Compound, Symmetry, System, Theory, Remark, Result
ScPdGa, Pnma, "(001) surface, 15.0 Å film", HSE06, -, electron work function 4.4 eV
monoclinic Al4As2InSb3 (010) surface, "Cm, No. 8", 8.5 Å thick, r2SCAN+SOC, doubtful: it includes the strain energy of another functional's geometry, γ_surf 0.6 J m⁻²
Hf4Zr2MnZn5, Cm, -, r²SCAN, -, calculated Eg 0.0 eV
hexagonal AsAu2Ba2Sn, "P-6m2, No. 187", "neutral point defect v_Ba, 24-atom supercell", WC, -, N(E) within ~0.4 eV of EF 0.529 states/eV per atom
orthorhombic PdPtSi2, "Pmc2_1, No. 26", -, PET-MAD-S 1.6 (machine-learned potential), -, formation enthalpy -0.6 eV atom⁻¹
ThCr2Si2-type GdIr2Si2 (100) surface, -, 6.1 Å thick, HSE06, not the ground state; doubtful: it includes the strain energy of another functional's geometry, γ_surf 2.3 J m⁻²
Cs3RbS2, P-4m2, "neutral S vacancy, 24-atom cell", r²SCAN, -, "avg. 1NN radial relaxation around the defect (+ outward, − inward) 0.156 Å; maximum displacement of a host atom from its unrelaxed position 0.237 Å"
cubic Al2CNb3, "P4_132, No. 213", "point defect Re_Nb, 1-in-12 replacement", PET-OMat-S (machine-learned potential), -, ΔE_sub 1.0 eV
tetragonal Cd3S3Te2Zn2 (100) surface, "I-4m2, No. 119", 8.4 Å thick, PBEsol, -, ionisation energy 5.2 eV
hexagonal Au5Cu (10-10) surface, "P-62m, No. 189", 8.5 Å thick, WC, -, electron work function 5.1 eV
orthorhombic C5Ge2Si3, "Imm2, No. 44", -, r²SCAN, -, N(E) within ~0.2 eV of EF 0.129 states/eV per atom
monoclinic BBiO3, "P2_1/c, No. 14", "point defect Se_O (site 1 of 3), 1-in-24 replacement", HSE06, -, ΔE_sub 3.9 eV